{"formula": "tetragonal GaN3Y2", "sg": "I4/mmm, No. 139", "xc": "LDA (VWN)", "electron effective mass m* [m_e]": 0.23}
{"formula": "trigonal GaIn5N6", "sg": "P31m, No. 157", "xc": "r²SCAN", "remark": "doubtful: the gap is so narrow that the bands may be inverted", "electron effective mass m* [m_e]": 0.04}
{"formula": "In3Al2GaSe4Te2", "case": "sheet, +3% uniaxial strain along a shortest lattice vector", "xc": "PBEsol", "electron effective mass m* [m_e]": 0.21}
{"formula": "InGa3O6", "sg": "Cm", "case": "at 1.5 GPa", "xc": "PBEsol", "electron effective mass m* [m_e]": 0.20}
{"formula": "γ-CuI", "sg": "F-43m, No. 216", "case": "(111) in-plane biaxial strain of +1%", "xc": "RPBE+U", "electron effective mass m* [m_e]": 0.20, "experiment": "unstrained CuI (F-43m): electron mass = 0.33 m_e (weighted average over directions)"}
{"formula": "CdSn2O5", "sg": "Cmcm", "xc": "PBEsol", "remark": "doubtful: the gap is so narrow that the bands may be inverted", "electron effective mass m* [m_e]": 0.16}
{"formula": "monoclinic Cd2SeTe", "sg": "Cm, No. 8", "case": "ε_[010] = +1.5%, uniaxial", "xc": "r²SCAN", "electron effective mass m* [m_e]": 0.09}
{"formula": "tetragonal CaH4Rb2", "sg": "I4/mmm, No. 139", "xc": "WC", "electron effective mass m* [m_e]": 0.71}